Computed values

* Cu2P, (111) thin film, ca. 12 Å thick, outermost copper exchanged for iridium: GGA-PBEsol avg. NN distance r_NN 2.311 angstrom, thickness between the outermost atoms 10.65 angstrom, shortest interatomic distance between a substituted site and the remainder of the film 2.272 angstrom
* NbW3Mo2(1 1 0) slab (Imma), film 6.1 angstroms in thickness: r2SCAN+SOC (remark: doubtful: it includes the strain energy of another functional's geometry) E_surf 3.67 J/m2
* ZnAl2SeTe3 (P1), Se_Al (q = 0) (site 1 of 2), 35-atom supercell, referenced to the pure elements: N12 (remark: doubtful: it includes the strain energy of another functional's geometry) formation energy E_f 2.50 eV
* ScRu2CP (Cmcm): PBEsol+DMFT computed energy band gap 0.00 eV
* KAg3CdC6N6 (P312), neutral N vacancy, 34-atom cell, from the pure elements: SevenNet-l3i5 (machine-learned potential) formation energy E_f 5.06 eV
* LaRhSb2 (P4/nmm), (101) surface, 12.0 Å film: r²SCAN E_vac − E_F 4.13 eV
* Ni5Sn (R32), Va_Ni (q = 0) (next to 10 Ni and 2 Sn), 24-site supercell, μ_Ni at the Ni-rich limit: GGA-PBEsol formation energy E_f 1.27 eV
* TiPdIn(10-10) slab (P-62m), film 4.4 angstroms in thickness: HSE06 (remark: doubtful: the k-mesh, or the interpolation on it, may be too coarse) E_vac − E_F 4.26 eV
* HgZn4S3Te2 (R3m), (11-20) surface, 8.1 Å film: HSE06 ionization potential 6.07 eV
* Ag2HgGeSe4(1 0 0) slab (I-42m), film 5.9 angstroms in thickness: HSE06 computed energy band gap 1.95 eV
* TaSnSSe3, Bi_Se (next to 1 Sn and 2 Ta) in a sheet, 16.7% Bi-doped: MS2 DOS near E_F (about ±0.4 eV) 0.270 states/eV per atom
* Ba2RhNi (R3m), Va_Ni (q = 0), 28-atom supercell, referenced to the pure elements: r²SCAN formation energy E_f 0.88 eV
* NbPtB (Cmcm), Ga_B, on 1 of 10 sublattice sites: HSE06 substitutional energy 2.59 eV
* elemental tantalum (Ta) (Im-3m), Sc_Ta, on 1 of 32 sublattice sites: GGA-PBEsol DOS near E_F (about ±0.4 eV) 1.300 states/eV per atom
* ordered Ga0.5Al0.5BN2 (P3m1): MACE-MPA-0 (machine-learned potential) formation enthalpy -0.73 eV atom⁻¹
* Ca3Ni4Si4N3 (I4/mmm): GGA-PBEsol formation enthalpy -0.92 eV atom⁻¹
* AuCu4Mg2Zn2 (Imm2): r²SCAN average distance between Mg and its 12 nearest neighbours 2.743 angstrom
* TaNbCN (R-3m), W_Nb, on 1 of 8 sublattice sites: GGA-PBEsol DOS near E_F (about ±0.4 eV) 0.327 states/eV per atom
* Ge2S3Se (Cm), P substituting for S (site 2 of 3), 5.56% P: rVV10 (remark: doubtful: the cell isn't fully relaxed) total magnetization of the cell 1 μB, maximum local spin moment 0.416 μB
* Ag2MnF6 (C2/m), O_F (site 2 of 2), 5.56% O-doped: HSE06 computed ε(lowest unoccupied) − ε(highest occupied) 1.511 eV, total magnetization of the cell 8 μB, maximum local spin moment 2.954 μB
* ordered Cd0.75Zn0.25Te (P-4m2), Ag_Cd (site 1 of 2), on 1 of 12 sublattice sites: HSE06 computed largest energy gap near the Fermi level 1.491 eV, computed ε(lowest unoccupied) − ε(highest occupied) 0.000 eV
* Au2InBi (P-6m2): GGA-PBEsol (remark: doubtful) ΔH_mix relative to AuBi (P63/mmc) and AuIn (P63/mmc) 12.75 meV atom⁻¹
* BaSc4Al5 (P4/mmm): GGA-PBEsol formation enthalpy -0.37 eV atom⁻¹
* Ge3Se4(1 1 0) slab (C2/m), film 3.6 angstroms in thickness: LDA computed energy band gap 0.00 eV